Calculated properties

Rh in #225, in shear on (111) along [11-2], other stresses relaxed / r²SCAN / strain normal to the shear plane at 1.4% shear strain: 0.0 % / strain normal to the shear plane at 3.5% shear strain: 0.1 % / strain normal to the shear plane at 7% shear strain: 0.4 % / strain normal to the shear plane at 10.5% shear strain: 0.8 % / strain normal to the shear plane at 12.2% shear strain: 1.1 % / strain normal to the shear plane at 14% shear strain: 1.5 %
C in #194, graphitic structure, in shear on (0001) along [1-100], other stresses relaxed / r2SCAN+rVV10 / strain normal to the shear plane at 1.4% shear strain: 0.0 % / strain normal to the shear plane at 3.5% shear strain: 0.1 % / strain normal to the shear plane at 5.2% shear strain: 0.1 % / strain normal to the shear plane at 6.1% shear strain: 0.2 % / strain normal to the shear plane at 6.6% shear strain: 0.2 %